DFT results

the gas-phase protolysis Ti(N(CH3)2)3Cp + HCl → Ti(N(CH3)2)3Cl + CpH was studied in ωB97X-D3(BJ), where its interatomic distance R(Ti-Cl) of the newly created bond in the first product equals 2.28 Å, its Mayer bond order between the newly bonded Ti and Cl atoms in the first product equals 0.99, its net atomic charge of Ti in the first product by Hirshfeld partitioning equals 0.45 e, its length of the new hydrogen–carbon bond in the second reaction product equals 1.11 Å and its Mayer bond index for the H-C bond formed in the second product equals 0.92.
the TS of the gas-phase ligand exchange Ti(CH3)Cl3 + SiH3N(CH3)2 → Ti(N(CH3)2)(CH3)Cl2 + SiH3Cl (singlet-state reaction) was studied in ωB97X-D3(BJ), where its length of the breaking Ti–Cl bond equals 2.63 Å, its Mayer bond order (MBO) of the Ti–Cl bond being broken equals 0.41, its length of the breaking Si–N bond equals 2.29 Å, its Mayer bond order (MBO) of the Si–N bond being broken equals 0.33, its length of the forming Ti–N bond equals 1.95 Å and its MBO(Ti···N) for the bond being formed equals 0.83.
Within ωB97X-D3(BJ), the transition state of the gas-phase ligand exchange Ti(CH3)CpCl2 + Al(CH3)3 → Ti(CH3)2CpCl + Al(CH3)2Cl (reaction step 1 of 2 on the singlet potential energy surface) is found to have a d(Ti–Cl) for the bond broken by the reaction of 2.35 Å, a Ti-Cl Mayer bond order (bond broken by the reaction) of 0.78, a d(Al–C) for the bond broken by the reaction of 1.99 Å, an Al-C Mayer bond order (bond broken by the reaction) of 0.93, a r(Ti–C) for the bond made in the reaction of 3.01 Å and a Mayer bond order of the new Ti–C bond made by the reaction of 0.17.
Within ωB97X-D3(BJ), the encounter complex in the gas-phase protolytic reaction of Ti(OH)3Cl with H2O yielding Ti(OH)4 and HCl (spin multiplicity 1) is found to have a d(Ti–Cl) for the bond broken by the reaction of 2.27 Å, a Ti-Cl Mayer bond order (bond broken by the reaction) of 0.92, a d(H–O) for the bond broken by the reaction of 0.97 Å, a H-O Mayer bond order (bond broken by the reaction) of 0.96, a r(Ti–O) for the bond made in the reaction of 2.40 Å and a Mayer bond order of the new Ti–O bond made by the reaction of 0.29.